Calculated properties

WMoO6, sheet, -0.8% biaxial strain in its plane by DFT (LDA) -> calculated smallest valence-to-conduction band gap at the same k-point 2.125 eV